DFT results

GaSBr (Pmmn), -1.2% uniaxial strain along [010]; LDA; volume: 22 Å3/atom
Cd2AsI (R3m); HSE03; computed band-gap energy: 0.4 eV
Ti2NbN3 (P-3m1), ε_biax = +2.4% in the (0001) plane; PBE; volume: 10 Å3/atom
ZrTaSi (Ima2); PBEsol; computed band-gap energy: 0.0 eV
TiMo2N3 (P-3m1); PET-OMat-S (machine-learned potential); C44: 232.2 GPa
Mg10AlAs (Amm2), +2.4% uniaxial strain along [010]; MACE-MPA-0 (machine-learned potential); volume: 22 Å3/atom
RuPtGeSi (P21); PBE; crystal density: 10.57 g/cm3; average nearest-neighbor distance ⟨dNN⟩: 2.369 Å; a-axis lattice constant: 4.749 Å; b-axis lattice constant: 5.094 Å; β angle of the conventional unit cell: 92.23 deg; average of the 4 shortest interatomic distances from the Ru site: 2.422 Å
CoTi (Pm-3m); WC; near-Fermi-level density of states (DOS, window half-width ≈ 0.2 eV): 1.114 states/eV per atom; mean carrier speed at the Fermi energy: 3.261 10⁵ m/s; spin polarisation of the electronic states near the Fermi level: 11.67 %; largest atomic spin magnetic moment: 0.684 μ_B
WTiC2 (R-3m); PBEsol; formation energy from the elements: -0.6 eV per atom
Sb2SeTe2, isolated sheet, biaxial in-plane strain ε = +0.5%; HSE06@PBE (remark: doubtful); computed Eg (direct): 1.311 eV
TiCoCu2 (Pmmm); MACE-MPA-0 (machine-learned potential); wavenumber of the lowest-lying optical phonon at the Brillouin zone centre (negative if imaginary): 87.22 1/cm
NbTaS2Se2 (P3m1), ε_biax = +3% in the (0001) plane; rev-vdW-DF2; near-Fermi-level density of states (DOS, window half-width ≈ 0.2 eV): 0.905 states/eV per atom; strain energy Es: 23.79 meV/atom; mean in-plane normal stress in the tension-positive convention: 5.765 GPa
GeSnBr4 (P4/nmm); LDA; mh* (harmonic average over directions): 0.357 m_0
MoVS3Se (P3m1), uniaxially strained by -0.75% along [1-100]; PBE+D3(BJ); total magnetic moment per atom: 0.1 μB per atom
Al4TeSe2S, isolated sheet; PBEsol (remark: doubtful); IP: 5.3 eV
Pb4Te3S (Cmmm); WC; computed band-gap energy: 0.0 eV